DFT results

formula	case	functional	remark	log10 of the net rate per site in s⁻¹, ignoring competing reactions (150 °C)	log10 of the net rate per site in s⁻¹, ignoring competing reactions (250 °C)	log10 of the net rate per site in s⁻¹, ignoring competing reactions (350 °C)
amorphous SiO2 with 4.1 OH per nm²	reaction O-H* + Hf(OtBu)4 → O-Hf(OtBu)3* + tBuOH (Hf(OtBu)4 = tetrakis(tert-butoxo)hafnium) at a full inhibitor layer of (dimethylamino)trimethylsilane (bound by SiMe3(NMe2) + H* → SiC3H9* + C2H7N; 2.8 per nm²), 1.45 nm² cell, gas at 10 Pa	transition-state theory on optB88-vdW//r2SCAN+rVV10	not checked against measurements; from a constrained structure, not a true saddle; one patch of a glass that a learned potential made; the slab has a lower form; with estimated vibrations	-21.6	-19.1	-17.3